First-principles data

| Crystal | Case | Theory | Remark | Binding energy with an adjacent nickel vacancy, positive when binding is favorable [eV] |
|---|---|---|---|---|
| Na substituted at the Ni position in non-crystalline Ni$_{55}$W$_{45}$ | mean over sites | RPBE on r²SCAN geometries | not checked against measurements; a learned potential made the glass; only 1 site gave a value; sites were chosen for an easy hop of the host's atom | -0.51 |